DFT results

MS1 predicts that the (110) surface of Ba3In2As4 (space group #12) (film thickness 12.5 Å) (remark: doubtful: it includes the strain energy of another functional's geometry) has a specific surface energy of 0.4 J/m².

DFT-PBEsol predicts that a (110) slab of LuCd (around 13 angstroms thick, outermost cadmium swapped out for palladium) has an average nearest-neighbor distance of 2.943 Å, a z_max − z_min of the atomic positions of 10.06 Å and a substituent–host NN distance in the slab of 2.718 Å.